{"compound": "Hf2Zr4CO2", "space_group": "C2/m", "method": "SevenNet-0 (machine-learned potential)", "volume [Å³/atom]": 16}